Calculations on neutral V_N (site 1 of 6) in Ga5AlN6 (Cm, monoclinic) (pure-element reservoirs, 36-atom supercell) with PBEsol yield an E_form of 4.9 eV.
With r2SCAN, we obtain for a neutral Li vacancy (6-fold site) in Li2MnV3O8 (R3) (28-atom cell, from the pure elements) (remark: doubtful: it includes the strain energy of another functional's geometry) an E_form of 3.7 eV.